Simulation summary

r2SCAN ΔSCF on r2SCAN+rVV10 geometries run on dried amorphous SiO2 substrate with exposed, strained silicon sites and 1.4 × 10¹⁴ free OH groups per cm², C atom (bonded to H and 2 C; one of 3 alike) of intact adsorbed pyridine, coverage 0.69 per nm² (remark: not checked against measurements; one small patch, and a learned potential made the glass; the surface is metastable, as it has a lower form; less sure, as electrons probably drifted into a level that the hole pulls down) finished: core-level C 1s binding-energy shift (relative to C bonded to H and 2 C in gaseous pyridine, 1.39 and 1.39 Å from its heavy neighbours) = 1.29 eV, final-state (screening) part of the C 1s shift (relative to C bonded to H and 2 C in gaseous pyridine, 1.39 and 1.39 Å from its heavy neighbours) = -0.72 eV
r2SCAN ΔSCF on r2SCAN+rVV10 geometries run on Ru(0001) surface with a monolayer of hydrogen adsorbed at fcc hollow sites, C atom (bonded to 3 H and N; one of 8 alike) of intact adsorbed Zr(NMe2)4, coverage 0.99 per nm² (remark: not checked against measurements; partly dissociated, with a bond stretched by over 18%; a bond of the surface opens) finished: C 1s core-level shift (CLS) referenced to C bonded to 3 H and N in a free Zr(NMe2)4 molecule, with the adsorbate-free substrate's work function added = -0.70 eV, initial-state part of the C 1s shift (relative to C bonded to 3 H and N in gaseous Zr(NMe2)4, after adding the adsorbate-free surface's work function) = 0.94 eV, final-state (screening) part of the C 1s shift (relative to C bonded to 3 H and N in gaseous Zr(NMe2)4, after adding the adsorbate-free surface's work function) = -1.64 eV
r2SCAN ΔSCF on r2SCAN+rVV10 geometries run on pristine p(2×2)-reconstructed Si(100) with buckled dimers, C atom (bonded to 3 H and C) of intact adsorbed Pt(MeCp)Me3, coverage 0.85 per nm² (remark: not checked against measurements; partly dissociated, with a bond stretched by over 18%; at best metastable, as a reacted form is lower) finished: core-level C 1s binding-energy shift (relative to C bonded to 3 H and C in gaseous Pt(MeCp)Me3) = -0.65 eV, initial-state part of the C 1s shift (relative to C bonded to 3 H and C in gaseous Pt(MeCp)Me3) = 0.56 eV, final-state (screening) part of the C 1s shift (relative to C bonded to 3 H and C in gaseous Pt(MeCp)Me3) = -1.21 eV
PBEsol ΔSCF on r2SCAN+rVV10 geometries run on uncovered (100) face of Si0.5Ge0.5, reconstructed into asymmetric dimers with primitive (2×2) periodicity, C atom (bonded to 3 H and C) of intact adsorbed acetic acid, coverage 0.82 per nm² (remark: not checked against measurements; one random arrangement of the alloy; less sure, as electrons probably drifted into a level that the hole pulls down) finished: BE(C 1s) − BE(C 1s, C bonded to 3 H and C in AcOH gas) = -0.35 eV
RPBE ΔSCF on r2SCAN+rVV10 geometries run on Mo(110), with half a layer of O in threefold hollows (2×1), C atom (bonded to 2 H, C and I) of intact adsorbed EtI, coverage 0.89 per nm² (remark: not checked against measurements) finished: core-level C 1s binding-energy shift (relative to C bonded to 2 H, C and I in gaseous EtI, after adding the adsorbate-free surface's work function) = -2.02 eV
r2SCAN ΔSCF on r2SCAN+rVV10 geometries run on clean (0001) face of Al2O3 in the alpha phase, C atom (bonded to 3 H and C; one of 2 alike) of intact adsorbed iPrOH, coverage 0.73 per nm² (remark: not checked against measurements) finished: core-level C 1s binding-energy shift (relative to C bonded to 3 H and C in gaseous iPrOH) = -0.30 eV, initial-state part of the C 1s shift (relative to C bonded to 3 H and C in gaseous iPrOH) = 0.61 eV, final-state (screening) part of the C 1s shift (relative to C bonded to 3 H and C in gaseous iPrOH) = -0.91 eV
HSE06 ΔSCF on r2SCAN+rVV10 geometries run on hydroxylated monoclinic HfO2(-111) surface (2.3 terminal OH/nm², 2.3 bridging OH/nm²), C atom (in CH3O3S; bonded to 3 H and S) of reacted MeSO3H (split into CH3O3S (on Hf) and H (on O)), coverage 0.76 per nm² (remark: not checked against measurements; other products may be lower) finished: C 1s CLS (ref.: C bonded to 3 H and S in MeSO3H gas) = -1.45 eV
HSE06 ΔSCF on r2SCAN+rVV10 geometries run on a-Si3N4 surface at coverages of 4.3 nm⁻² for NH2 and 4.3 nm⁻² for NH, C atom (in C7H6O; bonded to H and 2 C; one of 5 alike) of reacted benzaldehyde (inserted into a surface Si-N bond), coverage 0.86 per nm² (remark: not checked against measurements; one small patch, and a learned potential made the glass; the surface is metastable, as it has a lower form; other products may be lower) finished: core-level C 1s binding-energy shift (relative to C bonded to H and 2 C in gaseous benzaldehyde, 1.38 and 1.39 Å from its heavy neighbours) = -1.13 eV
r2SCAN ΔSCF on r2SCAN+rVV10 geometries run on clean TiN(100), C atom (bonded to H, 2 C and Ru; one of 4 alike) of intact adsorbed tricarbonyl(1,3-cyclohexadiene)ruthenium, coverage 0.86 per nm² (remark: not checked against measurements; the hole is probably overscreened in this small cell; a charge-transfer final state, so the main line may lie higher) finished: core-level C 1s binding-energy shift (relative to C bonded to H, 2 C and Ru in gaseous Ru(chd)(CO)3, 1.43, 1.51 and 2.22 Å from its heavy neighbours, after adding the adsorbate-free surface's work function) = -2.70 eV, final-state (screening) part of the C 1s shift (relative to C bonded to H, 2 C and Ru in gaseous Ru(chd)(CO)3, 1.43, 1.51 and 2.22 Å from its heavy neighbours, after adding the adsorbate-free surface's work function) = -1.97 eV
r2SCAN ΔSCF on r2SCAN+rVV10 geometries run on amorphous InGaZnO4 with 6.9 OH per nm², C atom (bonded to H, 2 C and Zr; one of 5 alike) of intact adsorbed ZrCp(NMe2)3, coverage 0.86 per nm² (remark: not checked against measurements; one small patch, and a learned potential made the glass; the surface is metastable, as it has a lower form; at best metastable, as a reacted form is lower) finished: core-level C 1s binding-energy shift (relative to C bonded to H, 2 C and Zr in gaseous ZrCp(NMe2)3) = 0.20 eV, initial-state part of the C 1s shift (relative to C bonded to H, 2 C and Zr in gaseous ZrCp(NMe2)3) = 1.08 eV, final-state (screening) part of the C 1s shift (relative to C bonded to H, 2 C and Zr in gaseous ZrCp(NMe2)3) = -0.88 eV
PBEsol ΔSCF on r2SCAN+rVV10 geometries run on bare NiSi(010), in the setting Pnma, whose b is the shortest axis, C atom (bonded to 3 H and N; one of 3 alike) of intact adsorbed AlH3(NMe3), coverage 0.89 per nm² (remark: not checked against measurements; the thin slab distorts; the surface is metastable, as it has a lower form; at best metastable, as a reacted form is lower; the hole is probably overscreened in this small cell) finished: core-level C 1s binding-energy shift (relative to C bonded to 3 H and N in gaseous AlH3(NMe3), after adding the adsorbate-free surface's work function) = 0.01 eV
r2SCAN ΔSCF on r2SCAN+rVV10 geometries run on pristine Ir(111), C atom (bonded to 3 H and Si; one of 3 alike) of intact adsorbed SiMe3Cl, coverage 0.98 per nm² (remark: not checked against measurements; at best metastable, as a reacted form is lower) finished: C 1s core-level shift (CLS) referenced to C with 3 H and one Si as neighbors in the free chlorotrimethylsilane molecule, with the adsorbate-free substrate's work function added = -0.70 eV, initial-state part of the C 1s shift (relative to C bonded to 3 H and Si in gaseous SiMe3Cl, after adding the adsorbate-free surface's work function) = 1.15 eV, final-state (screening) part of the C 1s shift (relative to C bonded to 3 H and Si in gaseous SiMe3Cl, after adding the adsorbate-free surface's work function) = -1.85 eV